DFT results

| compound | symmetry | case | functional | remark | result |
|---|---|---|---|---|---|
| 4H-SiC | P63mc | Ta on C's site, on the 2a site with 4 Si neighbours at a mean 1.89 Å, in the growth that favours it most, with chemical potentials relative to the elements of -0.98 eV for Ta and -0.39 eV for C | r2SCAN with HSE06 band edges | not converged with the cell's size; not checked against measurements | formation energy with Fermi level at valence band top (charge +2) 6.41 eV; formation energy with Fermi level at valence band top (charge +1) 7.77 eV; formation energy with Fermi level at valence band top (charge -1) 13.18 eV; formation energy with Fermi level in mid gap 9.34 eV |
| hexagonal lanthana | - | Fᵢ, growth conditions chosen to minimise the dopant's formation energy, F chemical potential -3.82 eV referenced to the element | r2SCAN with HSE06 band edges | a lower state may be missing; the guest may have taken a host atom's site; not checked against measurements | formation energy with Fermi level at valence band top (charge +1) 0.08 eV |
| PZT 50/50 | R3m | P(Pb), Wyckoff site 3a, coordination number 9 with O ligands, mean distance 2.77 Å, optimal growth conditions for this dopant, elemental-referenced chemical potentials -3.52 eV (P) and 0 eV (Pb) | r2SCAN with HSE06 band edges | not checked against measurements | formation energy with Fermi level at valence band top (charge +1) 1.18 eV; formation energy with Fermi level at valence band top (charge -1) 8.30 eV |
| wurtzite aluminum nitride | P6₃mc | Arᵢ, growth conditions chosen to minimise the dopant's formation energy, Ar chemical potential 0 eV referenced to the element | r2SCAN with HSE06 band edges | a lower state may be missing; not converged with the cell's size; an unsure finite-size correction; not checked against measurements | formation energy with Fermi level at valence band top (charge +2) 7.49 eV |
| AlIn₃As₄ | P4̄3m | Ti(Al), ordered alloy, under the most favorable growth conditions for the defect, Δμ_Ti = -1.46 eV and Δμ_Al = -0.49 eV relative to the elemental phases | r2SCAN+rVV10 with HSE06 band edges | not checked against measurements | formation energy with Fermi level at valence band top (charge +1) 0.75 eV; formation energy with Fermi level at valence band top (charge 0) 1.55 eV; formation energy with Fermi level at valence band top (charge -1) 2.88 eV; formation energy with Fermi level in mid gap 1.27 eV |
| trigonal yttrium oxyfluoride | - | C(F), under the most favourable growth conditions for the dopant, Δμ_C = 0 eV and Δμ_F = -5.77 eV relative to the elemental phases | r2SCAN with HSE06 band edges | not checked against measurements | formation energy with Fermi level at valence band top (charge -3) 18.34 eV; formation energy with Fermi level in mid gap 4.66 eV |
| Al₇InN₈ | Cm | Arᵢ, chemically ordered alloy, growth conditions giving the lowest formation energy, Δμ(Ar) = 0 eV with respect to elemental Ar | r2SCAN with HSE06 band edges | a lower state may be missing; an unsure finite-size correction; not checked against measurements | formation energy with Fermi level at valence band top (charge +2) 6.56 eV |
| tetragonal PTO | - | Coᵢ, growth conditions chosen to minimise the dopant's formation energy, Co chemical potential 0 eV referenced to the element | r2SCAN with HSE06 band edges | a lower state may be missing; the defect may not keep this charge in a larger cell; not checked against measurements | formation energy with Fermi level at valence band top (charge +4) -2.27 eV |
| HZO | Cmmm | Gd(Hf), under the most favourable growth conditions for the dopant, Δμ_Gd = -7.92 eV and Δμ_Hf = -9.21 eV relative to the elemental phases | r2SCAN with HSE06 band edges | the host itself is unstable; the chemical potentials are unsure; the guest's 4f shell is frozen; not checked against measurements | formation energy with Fermi level at valence band top (charge +1) 2.36 eV; formation energy with Fermi level at valence band top (charge -1) 2.72 eV; formation energy with Fermi level in mid gap 0.07 eV |
| anatase (titanium dioxide) | - | Rh(Ti), under the most favourable growth conditions for the dopant, Δμ_Rh = -0.32 eV and Δμ_Ti = -7.44 eV relative to the elemental phases | r2SCAN with HSE06 band edges | not checked against measurements | formation energy with Fermi level at valence band top (charge +3) -1.82 eV; formation energy with Fermi level at valence band top (charge +2) -1.34 eV; formation energy with Fermi level at valence band top (charge +1) -0.16 eV; formation energy with Fermi level at valence band top (charge 0) 1.41 eV; formation energy with Fermi level at valence band top (charge -1) 3.50 eV; formation energy with Fermi level in mid gap 1.41 eV |
| magnesium oxide | Fm3̄m | Feᵢ, growth conditions chosen to minimise the dopant's formation energy, Fe chemical potential 0 eV referenced to the element | r2SCAN with HSE06 band edges | a lower state may be missing; not checked against measurements | formation energy with Fermi level at valence band top (charge +2) 1.64 eV; formation energy with Fermi level at valence band top (charge +1) 5.12 eV; formation energy with Fermi level at valence band top (charge 0) 10.36 eV; formation energy with Fermi level at valence band top (charge -1) 17.21 eV; formation energy with Fermi level in mid gap 8.18 eV |
| α-quartz GeO2 | P3121 | interstitial As, in the growth that favours it most, with chemical potentials relative to the elements of 0 eV for As | r2SCAN with HSE06 band edges | a lower state may be missing; not checked against measurements | formation energy with Fermi level at valence band top (charge +1) -0.51 eV; formation energy with Fermi level at valence band top (charge 0) 3.85 eV; formation energy with Fermi level at valence band top (charge -1) 7.90 eV; formation energy with Fermi level in mid gap 2.23 eV |
| tausonite (STO) | - | B(Ti), under the most favourable growth conditions for the dopant, Δμ_B = -5.13 eV and Δμ_Ti = -8.26 eV relative to the elemental phases | r2SCAN with HSE06 band edges | not checked against measurements | formation energy with Fermi level at valence band top (charge +3) -0.20 eV; formation energy with Fermi level at valence band top (charge +2) 0.91 eV; formation energy with Fermi level at valence band top (charge +1) 2.02 eV; formation energy with Fermi level at valence band top (charge -1) 3.60 eV; formation energy with Fermi level in mid gap 1.93 eV |
| CuAu-I AlGaAs₂ | - | Ba(Ga), ordered alloy, under the most favorable growth conditions for the defect, Δμ_Ba = -2.64 eV and Δμ_Ga = -0.75 eV relative to the elemental phases | r2SCAN with HSE06 band edges | not converged with the cell's size; not checked against measurements | formation energy with Fermi level at valence band top (charge 0) 3.44 eV; formation energy with Fermi level at valence band top (charge -1) 4.16 eV; formation energy with Fermi level in mid gap 3.24 eV |
| GaAl7N8 | Cm | Mg on Ga's site, an ordered alloy, in the growth that favours it most, with chemical potentials relative to the elements of -0.85 eV for Mg and -0.27 eV for Ga | r2SCAN with HSE06 band edges + a polaron self-interaction correction | not checked against measurements | formation energy with Fermi level at valence band top (charge 0) 2.15 eV |
| galena (lead(II) sulfide) | - | Taᵢ, growth conditions chosen to minimise the dopant's formation energy, Ta chemical potential -1.4 eV referenced to the element | r2SCAN+rVV10 with HSE06 band edges + a hydrogenic model with r2SCAN's band mass | a lower state may be missing; not checked against measurements | formation energy with Fermi level at valence band top (charge +4) 1.29 eV; formation energy with Fermi level at valence band top (charge +3) 2.08 eV; formation energy with Fermi level at valence band top (charge +2) 2.88 eV; formation energy with Fermi level at valence band top (charge +1) 3.68 eV; formation energy with Fermi level at valence band top (charge 0) 4.48 eV |